FeCl$_2$F (Pnna) / r2SCAN+U / maximum spin moment within an atomic sphere: 3.91 Bohr magnetons / mean spin-splitting energy over the uppermost 1 eV of the occupied bands: 0.048 eV / average spin splitting within 1 eV above the conduction band minimum: 0.024 eV / energy of the most stable non-altermagnetic spin configuration with respect to the most stable altermagnetic one: 1.1 meV per magnetic atom